r2SCAN+rVV10 gives a free-standing (001) slab of polar orthorhombic (Pca21) ZrO<sub>2</sub> with 6 cation layers (polar c direction, ε<sub>∥</sub> = -1.5% (biaxial), each 26 Å² cell carrying 1 extra OH⁻ on its positive surface and 1 extra H⁺ on its negative surface) (remark: the same calculation in HSE06 missed its lab check; sensitive to the arrangement of H; the k-mesh can miss a band edge) an ionisation energy from the bulk band edge (polarisation's positive face) of 6.71 eV and an ionisation energy I from bulk E<sub>v</sub> at the surface with negative bound charge of 7.17 eV.
r2SCAN+rVV10 predicts that a free-standing (111) film of 5 cation layers cut from polar orthorhombic (Pca21) Hf0.5Zr0.5O2 (polar axis c, Hf and Zr in alternate planes, with 1 H2O taken up on each face per 45 Å² cell) (remark: not checked against measurements; sensitive to the arrangement of H; the k-mesh can miss a band edge) has an IP of the P+ surface of 5.54 eV, an IE of the P⁻ face of 7.27 eV, an electron affinity of the positive polar surface of 2.27 eV, an electron affinity of the negative polar surface of 4.00 eV and a theoretical band gap (counting any surface states) of 3.27 eV.
one-shot HSE06 on r2SCAN+rVV10 orbitals and geometries gives a free-standing slab model of the (110) surface of polar orthorhombic Pmn2_1 HfO<sub>2</sub> containing 5 cation layers (ε<sub>∥</sub> = +3% (biaxial), both faces clean, (hkl) in the 3.4 × 5.1 × 3.8 Å setting) (remark: this method missed its lab check; the k-mesh can miss a band edge) an ionization energy from the bulk VBM averaged over both surfaces of 8.01 eV.
one-shot HSE06 on r2SCAN+rVV10 orbitals and geometries predicts that an unsupported (100) thin film of β-phase (C2/m) Ga<sub>2</sub>O<sub>3</sub> with a thickness of 6 cation layers (indexed using lattice parameters 12.2, 3.0 and 5.8 Å, 2×1 simulation cell, 1 H<sub>2</sub>O per 35 Å² added to each of the two surfaces) (remark: not checked against measurements; sensitive to the arrangement of H; the k-mesh can miss a band edge) has an ionization energy averaged over both surfaces of 7.41 eV, a mean electron affinity of the two faces of 3.27 eV and a theoretical band gap (counting any surface states) of 4.13 eV.
r2SCAN+rVV10 predicts that free-standing TiO<sub>2</sub> in the rutile structure (P42/mnm, (110) slab, thickness = 8 cation layers) (clean surface) (remark: the same calculation in HSE06 missed its lab check; the k-mesh can miss a band edge) has an ionization energy from the bulk VBM averaged over both surfaces of 7.48 eV.